Simulation summary

compound; case; functional; remark; In 3d core-level binding energy shift relative to the In average in the defect-free film [eV]
amorphous In-Ga-Zn oxide (In:Ga:Zn = 3:1:2); "In atom (neighbours O at 2.09, 2.12, 2.15, 2.20 and 2.32 Å; nearest metal Zn at 2.86 Å; 3.5 Å from the defect) at interstitial H (charge +1; as a hydroxyl; nearest metals Zn at 2.3 Å, Zn at 2.5 Å, Zn at 2.5 Å, In at 2.6 Å and In at 2.7 Å)"; r2SCAN ΔSCF; "not checked against measurements; a learned potential made the glass; without the cell's charged background, about 0.2 eV higher per unit of positive charge"; 0.22
reduced-density amorphous InGaZnO4 (ρ = 5.53 g cm⁻³); "In atom (neighbours O at 2.08, 2.10, 2.19, 2.20, 2.21 and 2.56 Å; nearest metal In at 3.26 Å), pristine structure from quench run 5"; r2SCAN ΔSCF; "not checked against measurements; a learned potential made the glass"; -0.44
amorphous 5:1:3 indium-gallium-zinc oxide; "In atom (with a share of the trapped electrons; neighbours O at 2.22, 2.22, 2.24 and 2.24 Å; nearest metal In at 2.75 Å; 3.97 Å from the defect) at interstitial H (charge -1; as a hydroxyl; nearest metals Zn at 2.6 Å, In at 2.6 Å, Zn at 3.0 Å, In at 3.0 Å and In at 3.2 Å)"; LAK ΔSCF on r2SCAN geometries; "not checked against measurements; a learned potential made the glass; it may ionize in a larger cell; metals trap two of the electrons, and in HSE06 such forms are almost never as stable as charge +1; includes a lasting rearrangement of the glass; without the cell's charged background, about 0.2 eV higher per unit of positive charge"; -0.34
amorphous 4:2:3 indium-gallium-zinc oxide; "In atom (with a share of the trapped electrons; neighbours O at 2.05, 2.18, 2.25, 2.29 and 2.35 Å; nearest metal In at 2.99 Å; 1.94 Å from the defect) at an O vacancy (charge 0; the missing O was bonded to 3 In and 1 Zn; nearest metals In at 1.9 Å, In at 2.2 Å, Zn at 2.3 Å, In at 2.3 Å and Zn at 3.2 Å)"; HSE06 ΔSCF on r2SCAN geometries; "not checked against measurements; a learned potential made the glass; it may ionize in a larger cell"; -0.84
In2O3 with an amorphous structure; "In atom (with a share of the trapped electrons; neighbours O at 2.10, 2.16, 2.25 and 2.43 Å; nearest metal In at 2.86 Å; 1.75 Å from the defect) at an O vacancy (charge 0; the missing O was bonded to 3 In; nearest metals In at 1.8 Å, In at 1.8 Å, In at 2.5 Å, In at 3.4 Å and In at 3.7 Å)"; HSE06 ΔSCF on r2SCAN geometries; "not checked against measurements; a learned potential made the glass"; 0.07
amorphous In-Ga oxide (In:Ga = 3:1); "In atom (with a share of the trapped electrons; neighbours O at 2.15, 2.21, 2.32, 2.44 and 2.62 Å; nearest metal Ga at 2.66 Å; 1.79 Å from the defect) at an O vacancy (charge 0; the missing O was bonded to 3 In and 1 Ga; nearest metals Ga at 1.5 Å, In at 1.8 Å, In at 2.4 Å, In at 3.3 Å and Ga at 3.3 Å)"; r2SCAN ΔSCF; "not checked against measurements; a learned potential made the glass"; -0.08
amorphous 2:1:1 indium-gallium-zinc oxide; "In atom (with a share of the trapped electrons; neighbours O at 2.14, 2.23, 2.23 and 2.54 Å; nearest metal Ga at 2.80 Å; 1.75 Å from the defect) at an O vacancy holding one H (charge -1; as H on metal; the missing O was bonded to 2 In and 1 Ga; nearest metals Ga at 1.5 Å, In at 1.7 Å, In at 2.3 Å, Ga at 3.8 Å and In at 3.9 Å)"; HSE06 ΔSCF on r2SCAN geometries; "not checked against measurements; a learned potential made the glass; metals trap two of the electrons, and in HSE06 such forms are almost never as stable as charge +1; without the cell's charged background, about 0.2 eV higher per unit of positive charge"; -0.23
amorphous In-Ga-Zn oxide (In:Ga:Zn = 2:1:3); "In atom (with a share of the trapped electrons; neighbours O at 2.20, 2.28 and 2.34 Å; nearest metal Ga at 3.21 Å; 1.92 Å from the defect) at an O vacancy (charge 0; the missing O was bonded to 2 In, 1 Ga and 1 Zn; nearest metals In at 1.9 Å, In at 2.2 Å, Ga at 2.4 Å, Zn at 3.0 Å and Zn at 3.4 Å)"; r2SCAN ΔSCF; "not checked against measurements; a learned potential made the glass; includes a lasting rearrangement of the glass"; -0.43
amorphous In-Ga-Zn oxide (In:Ga:Zn = 1:2:1); "In atom (with a share of the trapped electrons; neighbours O at 2.12, 2.15, 2.19 and 2.29 Å; nearest metal Ga at 2.53 Å; 1.76 Å from the defect) at an O vacancy holding one H (charge -1; as H on metal; the missing O was bonded to 1 In, 2 Ga and 1 Zn; nearest metals Ga at 1.6 Å, In at 1.8 Å, Ga at 2.1 Å, Zn at 2.6 Å and Zn at 3.6 Å)"; LAK ΔSCF on r2SCAN geometries; "not checked against measurements; a learned potential made the glass; metals trap two of the electrons, and in HSE06 such forms are almost never as stable as charge +1; without the cell's charged background, about 0.2 eV higher per unit of positive charge"; -0.89